{"compound": "NaC₂Se₂", "space_group": "No. 12", "method": "r2SCAN", "volume [Å³ per atom]": 25.1}
{"compound": "Ga₃Al₂BAs₆", "space_group": "No. 156", "system": "biaxially strained by -0.8% in the (0001) plane", "method": "LDA", "energy relative to the unstrained cell [meV/atom]": 1.489, "mean in-plane stress, positive in tension [GPa]": -1.430}
{"compound": "BaCaOS", "space_group": "P63mc", "method": "PBEsol", "bulk modulus [GPa]": 53}
{"compound": "BaH₄O₂BrCl", "space_group": "No. 8", "method": "PBEsol", "formation energy [eV per atom]": -1.53}
{"compound": "Cs₂MoF₅", "space_group": "No. 123", "method": "LDA", "remark": "not the ground state", "magnetic moment [μB per atom]": 0.37}
{"compound": "HfIrAu2", "space_group": "P4/mmm", "method": "PET-OMAD-S (machine-learned potential)", "bulk modulus [GPa]": 206}
{"compound": "Ta5V", "space_group": "P4/mmm", "system": "-1.5% uniaxial strain along [110]", "method": "r2SCAN", "mean transverse strain [%]": 0.569}
{"compound": "ZnCd₃SSe₂Te", "space_group": "No. 8", "system": "under uniaxial strain of +2% in the [010] direction", "method": "TASK", "calculated smallest direct gap [eV]": 1.885}
{"compound": "monoclinic HfO2", "space_group": "P21/c", "system": "at 4 GPa", "method": "r2SCAN", "longest distance from Hf to its first shell of neighbours [Å]": 2.214, "change in volume [%]": -2.104}
{"compound": "IrAl3", "space_group": "Cmcm", "method": "PBEsol", "volume [Å³ per atom]": 14.9}
{"compound": "CsAcF4", "space_group": "P4/mmm", "system": "+2% uniaxial strain along [001]", "method": "PBEsol", "energy relative to the unstrained cell [meV/atom]": 1.324, "uniaxial stress, positive in tension [GPa]": 1.308}
{"compound": "Hf₃SiC", "space_group": "No. 221", "method": "MACE-MPA-0 (machine-learned potential)", "formation energy [eV per atom]": -0.44}
{"compound": "IrCu₃", "space_group": "No. 139", "method": "PBEsol", "bulk modulus [GPa]": 216}
{"compound": "HgSn₂ZnTe₄", "space_group": "No. 12", "method": "r2SCAN", "volume [Å³ per atom]": 28.7}
{"compound": "Cs₂P₂SO₅", "space_group": "No. 44", "system": "(001) in-plane biaxial strain of +2%, no out-of-plane cell relaxation", "method": "HSE06", "calculated band gap [eV]": 5.53}
{"compound": "Mg3NbSbO8", "space_group": "R3m", "method": "PBEsol", "formation energy [eV per atom]": -2.33}
{"compound": "BaLaPd₂", "space_group": "No. 123", "method": "GAM", "lowest optical phonon at the zone centre (negative if imaginary) [cm⁻¹]": 47.40}
{"compound": "SrCa₂Se₃", "space_group": "No. 164", "method": "PBEsol", "formation energy [eV per atom]": -2.05}
{"compound": "RbNaZn₂P₂", "space_group": "No. 164", "method": "PET-OMat-S (machine-learned potential)", "volume [Å³ per atom]": 23.7}
{"compound": "CdBe₇S₅Se₃", "space_group": "No. 156", "system": "biaxially strained by +1% in the (0001) plane", "method": "DD-r2SCANH", "calculated smallest direct gap [eV]": 3.678}
{"compound": "Mg₂Sc₃TiC₂Sn₂", "space_group": "No. 69", "method": "PBEsol", "density of states within about 0.4 eV of the Fermi level [states/eV per atom]": 0.357, "shear modulus (Hill average) [GPa]": 83.80, "Young's modulus (Hill average) [GPa]": 198.4, "highest zone-centre vibration of the computed cell [cm⁻¹]": 600.3, "energy of mixing from MgSc2CSn and MgTi2CSn in the P4/mmm structure [meV/atom]": 9.542, "Poisson's ratio (Hill average)": 0.184}
{"compound": "LiH", "space_group": "No. 160", "system": "biaxially strained by -3% in the (0001) plane", "method": "PET-MAD-S 1.6 (machine-learned potential)", "energy relative to the unstrained cell [meV/atom]": 5.689, "mean in-plane stress, positive in tension [GPa]": -3.992}
{"compound": "MgTiRuIr", "space_group": "F-43m", "system": "-2% biaxial strain in the (111) plane", "method": "PBEsol", "lowest optical phonon at the zone centre (negative if imaginary) [cm⁻¹]": 164.4}
{"compound": "Sc2SeS2", "space_group": "Pm", "method": "vdW-DF2", "calculated band gap [eV]": 1.25}